the abstraction InF3(g) + CH3(g) → InF2(g) + CH3F(g) was studied in PW6B95-D3(BJ)//ωB97X-D3(BJ), where its ΔHr(T = 298 K) equals -52.4 kJ mol⁻¹.
Within ωB97M-V//r²SCAN+rVV10, the reaction O-H* + SiMe2(C2H4CF3)(NMe2) → O-SiMe2(C2H4CF3)* + HNMe2 (SiMe2(C2H4CF3)(NMe2) = (dimethylamino)dimethyl(3,3,3-trifluoropropyl)silane) on amorphous SiO2 with 4.1 OH per nm² (1.45 nm² cell) (remark: r2SCAN+rVV10 missed its lab check on barriers; one patch of a glass that a learned potential made; the saddle may be that of another motion; the slab has a lower form) is found to have an activation barrier from the adsorbed state of 0.44 eV and a TS energy relative to separated reactants of -0.67 eV.
GaRh5Sc2B2 in P4/mbm, no. 127 (structure optimized with r2SCAN) was studied in DFT (PBEsol), where its ρλ along the a axis at constant λ equals 41.4 ×10⁻¹⁶ Ω m², its ρλ along the c axis at constant λ equals 17.7 ×10⁻¹⁶ Ω m² and its ρ×λ figure of merit (constant mean free path, from the isotropic average of the conductivity tensor) equals 28.7 ×10⁻¹⁶ Ω m².
Within RPBE ΔSCF on r²SCAN+rVV10 geometries, a surface Si atom (bonded to 3 Ni, and to O and Ru of the adsorbate; 0.2 Å above the adsorbate-free surface's top heavy atom) beside reacted RuO4 (split into O3Ru (on Ni and Si) and O (on Si)) on bare NiSi(010), in the setting Pnma, whose b is the shortest axis (coverage 0.89 per nm²) (remark: its lab check passed, but had no case like this; the thin slab distorts; the surface is metastable, as it has a lower form; other products may be lower) is found to have an EB(Si 2p3/2) (EF = 0, calibrated to one experimental line) of 100.14 eV and a Si 2p3/2 BE shift from the substrate signal of 0.46 eV.
Within DLPNO-CCSD(T)/CBS//B3LYP-D4 plus ωB97M-V/SMD solvation with no outer waters and a literature proton hydration energy, the reaction [PtCl2(H2O)2](aq) ⇌ [PtCl2(OH)(H2O)]⁻(aq) + H⁺(aq) (remark: the same calculation in ωB97M-V/SMD missed its lab check; the method's mean absolute error on like measurements is 4.4 log units) is found to have an acidity constant pK_a at 25 °C of 5.5.
initially unpassivated rhodium (111) surface with hydrogen adsorbed to an areal density of 8.0 atoms/nm² (0.75 nm² slab cell) was studied in rev-vdW-DF2//r²SCAN+rVV10 (remark: its electronic state is in doubt; r2SCAN+rVV10 missed its lab check on level shifts; r2SCAN+rVV10's magnetism here may be an artefact), where its electron work function equals 5.47 eV and its Δφ vs. the unmodified surface equals 0.02 eV.
a free-standing (001) slab of polar orthorhombic (Pca21) ZrO2 with 3 cation layers (Ps along c, 1×2 surface mesh, O²⁻ added to and removed from the positive and negative faces respectively, 1 each per 53 Å² cell) was studied in PBEsol on r²SCAN+rVV10 geometries (remark: not checked against measurements), where its parent-crystal ΔE vs. bulk monoclinic (P21/c) equals 52.3 meV per cation.
The reaction GeH3SiH3(g) → GeH2SiH3* + H* (dissociative adsorption) at two bonded surface atoms (bare Si and bare Si) on otherwise H-covered Si(110) (1.25 nm² cell) was studied in HSE06-D3(BJ)//r²SCAN+rVV10 (remark: its k-points omit Γ, so the gap may be too wide), where its computed band gap of the thin slab before the reaction step (surface states included) equals 1.40 eV, its energy of the slab's highest occupied state with respect to vacuum prior to reaction equals -5.35 eV, its vacuum-referenced LUMO level of the slab prior to the reaction equals -3.95 eV, its computed band gap of the thin slab at the transition state (surface states included) equals 1.45 eV and its computed band gap of the thin slab with adsorbed products (surface states included) equals 2.49 eV.
the elementary step HF* + O* ⟶ OH* + F* on O-precovered Mo(110) at 6.2 O per nm² (slab cell with a surface area of 1.12 nm²) was studied in rev-vdW-DF2, where its transition-state F–H bond length for the bond being broken equals 1.13 Å, its dTS(H-O), forming bond equals 1.25 Å, its absolute value of the transition-state imaginary frequency, frozen slab equals 426 cm^-1, its net Bader charge of the adsorbate at the transition state equals -1.18 e and its zero-point energy correction to the forward activation energy equals -0.07 eV.
The reaction Si-OH + HF → Si-F + H2O of one molecule with one Si-OH bond in amorphous SiO2 with one OH group per six Si atoms (Si36O75H6 model) (attack at Si 4-fold coordinated by O, leaving O linked to 1 H and 1 Si with a 118° bond angle, one 1.6 Å bond chosen for low product energy) was studied in r²SCAN+rVV10 (remark: the glass is a bond-switching model), where its zero-point energy correction to the pre-reaction complex energy (relative to the free gas and the empty glass) equals 0.08 eV and its ZPVE correction to the reaction energy (free molecule and guest-free glass as reactants, by-product released to the gas phase) equals 0.00 eV.
Within r²SCAN+rVV10, Bi adatom on free-standing monolayer 2H-MoTe2 is found to have a thermodynamically stable charge state with the Fermi level at mid-gap of 0.00 e.
Within r²SCAN-D4//ωB97X-D3(BJ), the gas-phase dissociative ionization e⁻ + HfMeF → HfMe + F⁺ + 2 e⁻ (remark: not checked against measurements; the spin-orbit correction may lower a closed shell slightly too much) is found to have a thermochemical onset at 0 K of 24.47 eV.
Within r²SCAN with HSE06 band edges, barium incorporated on the carbon sublattice in 4H-silicon carbide (Wyckoff 2b site, 4-fold coordinated by Si, mean neighbour distance 1.88 Å) (remark: a charge may not be stable; the host's gap may be too narrow) is found to have a (2+/+) CTL above the VBM of 1.94 eV, a (2+/+) CTL below the CBM of 1.20 eV, a (+/0) CTL above the VBM of 2.11 eV and a (+/0) CTL below the CBM of 1.03 eV.
An O atom (bonded to 2 In and 2 Zn; 3.94 Å from the defect) at an O vacancy (charge 0; the missing O was bonded to 1 In and 2 Zn; nearest metals Zn at 1.6 Å, Zn at 1.7 Å, In at 1.9 Å, Zn at 3.0 Å and Zn at 3.0 Å) in non-crystalline In–Ga–Zn oxide with [In]:[Ga]:[Zn] = 1:3:6 was studied in HSE06 on r²SCAN geometries (remark: such values missed their lab check; a learned potential made the glass), where its ¹⁷O QCC (C_Q) equals 2.40 MHz.
a shorted BaTiO3-based FeCAP (P4mm phase, (001) orientation) with Pd(001) electrodes (16 cation planes thick, ending in TiO2 below and BaO above, fcc Pd strained to fit the film, abrupt single-domain model, polarized toward the top interface) was studied in LDA on r²SCAN+rVV10 geometries (remark: the same calculation in HSE06 missed its lab check), where its Φn (P pointing away from the interface) equals 0.39 eV, its n-type Schottky barrier with polarisation pointing towards the interface equals 0.53 eV, its φBp at the interface where P points from the electrode into the film equals 1.39 eV and its hole SBH at the interface on the head side of the polarization vector equals 1.25 eV.
Within harmonic transition-state theory on optB88-vdW//rev-vdW-DF2, chlorine transfer from adsorbed SiCl3N(C(CH3)(NCH3))(CH3) to the Si-terminated (111) face of NiSi2 (forming SiCl2N(C(CH3)(NCH3))(CH3)* + Cl*) (remark: the same calculation in rev-vdW-DF2 missed its lab check on barriers; a lower, chelated state may have been missed; the saddle is mainly another motion than the bond's breaking) is found to have a log10 of the forward rate constant in s⁻¹ at 200 °C of 9.3, a log10 of the forward rate constant in s⁻¹ at 300 °C of 9.8 and a log10 of the forward rate constant in s⁻¹ at 400 °C of 10.2.
Within HSE06 on r²SCAN geometries, an H atom (of a hydroxyl; nearest O at 0.963 and 2.64 Å; its O has Zn at 1.95 Å (which has 4 O), In at 2.19 Å (6 O)) at interstitial H (charge -1; as a hydroxyl; nearest metals Zn at 2.5 Å, Ga at 2.7 Å, In at 2.9 Å, Ga at 3.3 Å and Ga at 3.6 Å) in amorphous InGaZnO4 of low density (5.24 g/cm³) (remark: such values missed their lab check, which had only other elements; a learned potential made the glass; metals trap two of the electrons, and in HSE06 such forms are almost never as stable as charge +1; includes a lasting rearrangement of the glass) is found to have a C_Q(²H) of 0.315 MHz and an electric-field-gradient (EFG) asymmetry η of 0.07.
Within DFT (r2SCAN), an O-vacancy defect close to the Al2O3-on-GaAs(001) interface (GaAs termination: Ga) (0.1 Å into the amorphous Al2O3 from interface 1, the upper cation-terminated (001) face of GaAs against Al2O3, total charge 0, reaction: the O vacancy + H2 → 2 H on its cations) (remark: one path at one site in one model; not checked against measurements) is found to have an initial-state energy relative to the isolated neutral site and gas-phase H2 of 0.53 eV, a transition-state energy relative to the isolated neutral site and gas-phase H2 of 0.80 eV and an energy of the final state with respect to the neutral site plus free H2 of -0.59 eV.
Within DFT (r2SCAN), germanium incorporated on the silicon sublattice in sinoite (disilicon dinitride oxide) (net charge 0 e) is found to have a Bader effective charge of an individual O atom at a distance of 1.8 Å from the defect center of -1.48 e, a N Bader charge averaged over 3 atoms located 1.8 Å from the center of the defect of -2.10 e, a Si Bader charge averaged over 4 atoms located 3.0 Å from the center of the defect of 3.16 e, a Si Bader charge averaged over 2 atoms located 3.1 Å from the center of the defect of 3.16 e, a Bader effective charge of an individual Si atom at a distance of 3.2 Å from the defect center of 3.15 e and a N Bader charge averaged over 2 atoms located 3.2 Å from the center of the defect of -2.33 e.
Within rev-vdW-DF2, adsorbed NCHCHN on Al/Ni-terminated NiAl(110) is found to have a shortest N–Al bond length between adsorbate and surface of 1.91 Å, a shortest N–Ni bond length between adsorbate and surface of 2.03 Å, an internal N-C bond length of the adsorbate of 1.38 Å, an internal C-H bond length of the adsorbate of 1.09 Å and a C-C bond length of the adsorbed species of 1.39 Å.
The band of the bend of OH bonded to two Al (mixed with the Mo-O stretch of O bonded to Al and Mo; the 2nd highest in wavenumber of 5 such; one mode per cell) at the reacting site after the step O-H* + MoCl5 → O-MoCl4* + HCl on hydroxylated α-Al2O3(0001), with 15.3 bridging OH per nm² (1.4 nm² cell) was studied in r²SCAN+rVV10 (remark: such values missed their lab check in r2SCAN+rVV10; the product may have lower forms), where its harmonic wavenumber equals 928 cm^-1.
Within r²SCAN+rVV10, an adatom of H on free-standing monolayer antimonene (buckled honeycomb) (remark: not checked against measurements) is found to have a neutral-state formation energy with gaseous H2 as the reference phase of 1.08 eV.
Barium incorporated on the lead sublattice in lead zirconate (PbZrO3) in Pbam, no. 55 (4h Wyckoff site, 8 O neighbours, mean distance 2.73 Å) was studied in r²SCAN with HSE06 band edges, where its only stable charge state equals 0.00 e.
an adlayer of NO on Al-terminated γ-TiAl(110) (1.37 nm² cell) was studied in rev-vdW-DF2 (remark: not checked against measurements), where its average adsorption energy per adsorbate at a coverage of 0.7 nm⁻² (negative if bound) equals -3.87 eV and its average adsorption energy per adsorbate at a coverage of 2.9 nm⁻² (negative if bound) equals -3.64 eV.